a monoclinic (H3O)Al(H5O2)F5·2H2O(010) slab (Pc, #7) (terminated by half a layer of H4F2, with 2 H beneath, from the bulk band edges) was studied in r2SCAN+rVV10, where its ionization energy equals 8.7 eV.

Within HSE06, a triclinic C24H22Na2O12P4(110) slab (P-1, #2) (terminated by H (out of H3C2PO), with 2 O, HO, half a layer of H, half a layer of H, HC, P, H2C2PO (out of H3C2PO) and C beneath, from the bulk band edges) is found to have an ionization energy of 7.4 eV.

a monoclinic Sr4Te3S(121) slab (P2/c, #13) (Sr-terminated, with Sr2Te3S beneath, from the bulk band edges) was studied in HSE06, where its ionization energy equals 4.8 eV.

a T′-phase neodymium cuprate(103) slab (terminated by half a layer of O, with O and Nd beneath, from the bulk band edges) was studied in r2SCAN (remark: 4f levels left out), where its ionization energy equals 5.5 eV.

Within HSE06, the (001) surface of NaNd2IrO6 (P21/c) (ending in NdO over NdO, from the bulk band edges) (remark: 4f levels left out) is found to have an ionization energy of 4.3 eV.

The (001) surface of NaH3Se2O6 (P21/c) (ending in O over HSe, from the bulk band edges) was studied in HSE06, where its ionization energy equals 7.2 eV.

Within HSE06, the (011) surface of ZnC2O4 (P21/c) (ending in O over O and C, from the bulk band edges) is found to have an ionization energy of 8.9 eV.

a hexagonal YGaO3(10-10) slab (P6_3cm, #185) (O-terminated, with YGaO, O and YGaO3 beneath, from the bulk band edges) was studied in r2SCAN, where its ionization energy equals 5.8 eV.

Within r2SCAN+U, a hexagonal rubidium nickel chloride(10-10) slab (P6_3/mmc, #194) (Rb-terminated, with Cl beneath, from the bulk band edges) is found to have an ionization energy of 6.3 eV.

Within HSE06, the (100) surface of AlV3O9 (C2/c) (ending in half a plane of Al over O, from the bulk band edges) is found to have an ionization energy of 9.3 eV.

Within HSE06, a monoclinic Ba2CaMgAl2F14(001) slab (C2/c, #15) (F-terminated, with Mg beneath, from the bulk band edges) is found to have an ionization energy of 10.1 eV.

a monoclinic Mg2Sn2AsP3(100) slab (C2, #5) (terminated by half a layer of P, with MgSn beneath, from the bulk band edges) was studied in HSE06, where its ionization energy equals 5.8 eV.

a double perovskite Sr2NdSbO6(10-1) slab (O-terminated, with O and O beneath, from the bulk band edges) was studied in HSE06 (remark: 4f levels left out), where its ionization energy equals 6.6 eV.

Within HSE06, an orthorhombic K2NaFeO3(101) slab (Cmme, #67) (KFe-terminated, with 2 O beneath, from the bulk band edges) is found to have an ionization energy of 4.2 eV.

an orthorhombic strontium thiogallate(011) slab (Cccm, #66) (terminated by 2 S, with Ga beneath, from the bulk band edges) was studied in HSE06, where its ionization energy equals 7.1 eV.

Within HSE06, the (001) surface of AgCuIn2Te4 (I-4) (ending in half a plane of Te over CuIn, from the bulk band edges) is found to have an ionization energy of 4.8 eV.

a rhombohedral Rb4CdBr6(10-11) slab (R-3c, #167) (Br-terminated, with half a layer of Rb and Rb beneath, from the bulk band edges) was studied in HSE06, where its ionization energy equals 6.2 eV.

a half-Heusler ScNiSb(100) slab (Ni-terminated, with ScSb beneath, from the bulk band edges) was studied in r2SCAN, where its ionization energy equals 3.8 eV.

Within HSE06, a monoclinic C7H12AgNO3S(100) slab (C2, #5) (H-terminated, with C, half a layer of H, Ag, S and H beneath, from the bulk band edges) is found to have an ionization energy of 5.3 eV.

The (211) surface of Zn4P6N12S (I-43m) (ending in half a plane of N over 2 P, from the bulk band edges) was studied in HSE06, where its ionization energy equals 7.5 eV.

The (111) surface of ThRhSb (F-43m) (ending in Sb over Rh, from the bulk band edges) was studied in r2SCAN+rVV10, where its ionization energy equals 5.4 eV.

The (11-1) surface of Be2Si2As3P (C2) (ending in SiAs over BeAs, from the bulk band edges) was studied in r2SCAN, where its ionization energy equals 5.5 eV.

Within r2SCAN+U, an orthorhombic ferric titanate(110) slab (Cmcm, #63) (terminated by 2 O, with O beneath, from the bulk band edges) is found to have an ionization energy of 6.5 eV.

Within r2SCAN, the (110) surface of HgBeSe2 (I-42d) (ending in Se over HgBe, from the bulk band edges) is found to have an ionization energy of 5.8 eV.

an orthorhombic Sr3AlSb3(001) slab (Cmce, #64) (Sr-terminated, with 2 Sr beneath, from the bulk band edges) was studied in r2SCAN+rVV10, where its ionization energy equals 3.6 eV.

an orthorhombic calcium oxalate(001) slab (Pmna, #53) (CaO-terminated, with 2 O beneath, from the bulk band edges) was studied in r2SCAN, where its ionization energy equals 5.7 eV.

a tetragonal MgHgSi2As4(001) slab (I-4, #82) (terminated by half a layer of As, with MgSi beneath, from the bulk band edges) was studied in HSE06, where its ionization energy equals 5.7 eV.

Within HSE06, an orthorhombic calcium pyroniobate(110) slab (Cmc2_1, #36) (O-terminated, with Nb and O beneath, from the bulk band edges) is found to have an ionization energy of 7.3 eV.

Within HSE06, a tetragonal GdBi2O4Cl(001) slab (P4/mmm, #123) (terminated by half a layer of Cl, with Bi beneath, from the bulk band edges) is found to have an ionization energy of 7.4 eV.

Within HSE06, a trigonal BaZnMnF6(10-11) slab (P312, #149) (F-terminated, with F and Mn beneath, from the bulk band edges) is found to have an ionization energy of 6.6 eV.

a monoclinic Ca2Fe7O11(110) slab (C2/m, #12) (O-terminated, with Ca beneath, from the bulk band edges) was studied in r2SCAN, where its ionization energy equals 3.4 eV.

Within HSE06, the (101) surface of Ba2PtO3 (Immm) (ending in Ba over O, from the bulk band edges) (remark: The ionisation energy lies outside the usual range, so it may be wrong) is found to have an ionization energy of 2.4 eV.